Computed values

MACE-MPA-0 (machine-learned potential) predicts that tetragonal La₃O₄Br in P4/mmm, #123 has a K0 of 52 GPa.
PBEsol predicts that trigonal Hg₅ZnSe₂Te₄ in P3m1, #156 has a K0 of 46 GPa.
PET-MAD-S 1.6 (machine-learned potential) predicts that cubic MgSnF₆ in Fm3̄m, #225 has a K0 of 81 GPa.
PET-OMat-S (machine-learned potential) predicts that monoclinic Cu₃TaSeS₂Te in Cm, #8 has a K0 of 36 GPa.
MACE-MPA-0 (machine-learned potential) gives orthorhombic Ti₆Mn₃TlIn₂ in Cmmm, #65 (remark: doubtful: it relaxed to a cell whose proportions differ from the given one's by over 8%) a K0 of 96 GPa.
PET-OMat-S (machine-learned potential) gives YSc5N4 in C2/m a K0 of 112 GPa.
PET-OMAD-S (machine-learned potential) gives cubic PtSe₂ in Fd3̄m, #227 a K0 of 35 GPa.
PBEsol predicts that orthorhombic Mg₃La₃CuAu₂Zn₃ in Imm2, #44 has a K0 of 67 GPa.
PET-OMat-S (machine-learned potential) predicts that cubic NbIrAgAl in F4̄3m, #216 has a K0 of 181 GPa.
HSE06 predicts that orthorhombic YLuCo₄Ge₄ in Cmmm, #65 has a K0 of 146 GPa.
PET-OMat-S (machine-learned potential) predicts that triclinic Na₂HgBr₂I₂ in P1, #1 has a K0 of 6 GPa.
SevenNet-l3i5 (machine-learned potential) predicts that monoclinic Cs₂H₂SSe in Pm, #6 (remark: doubtful: it relaxed to a cell whose proportions differ from the given one's by over 8%) has a K0 of 9 GPa.
SevenNet-0 (machine-learned potential) gives tetragonal K₂GaH₅ in P4/mmm, #123 a K0 of 19 GPa.
PBEsol gives monoclinic KSePS in Cc, #9 a K0 of 12 GPa.
PBEsol gives trigonal NbTaAl₁₀ in P312, #149 a K0 of 113 GPa.
PET-OMAD-S (machine-learned potential) gives trigonal Mg₃Zn₃S₅Se in P3m1, #156 a K0 of 62 GPa.